[DFT (r2SCAN)] monoclinic La2S3 [C2/c]: lowest optical phonon at the zone centre (negative if imaginary) = 60.01 cm⁻¹, mean lattice thermal conductivity at 300 K = 2.026 W/(m K), mean lattice thermal conductivity at 300 K with a single isotope of each element = 2.031 W/(m K); vs experiment: La2S3 (phase not stated): thermal conductivity = 2.3 W/(m K) (293 K)
[PET-OMat-S (machine-learned potential)] hexagonal LiSnP [P63mc]: lowest optical phonon at the zone centre (negative if imaginary) = 72.25 cm⁻¹
[hybrid DFT (HSE06)] CdAl3N [Pm-3m]: lowest optical phonon at the zone centre (negative if imaginary) = 63.97 cm⁻¹
[rVV10] trigonal Ti2TaS5Se [P3m1], under 6 GPa: lowest optical phonon at the zone centre (negative if imaginary) = 41.91 cm⁻¹